| crystal | space group | functional | result |
|---|---|---|---|
| orthorhombic Sn(AsO4)F | Pnma | DFT (r2SCAN) | second-order elastic constant C44 12.5 GPa; second-order elastic constant C55 39.1 GPa; second-order elastic constant C66 27.5 GPa |
| orthorhombic GdRuB2 | Pnma | DFT (r2SCAN) | Gd 5d partial density of states at the Fermi level per eV per Gd atom 0.42; Gd 4f partial density of states at the Fermi level per eV per Gd atom 0.049; Ru 4d partial density of states at the Fermi level per eV per Ru atom 1.07; B 2p partial density of states at the Fermi level per eV per B atom 0.29 |
| Pt3IrTe8 | C2/m | r2SCAN+rVV10 | ε_2^inter(3 eV) 13; ε_2^inter(5 eV) 6.8 |
| LiUGeO5 | C2/c | r2SCAN+U | magnitude of the U spin magnetic moment with spin-orbit coupling 0.83 Bohr magnetons |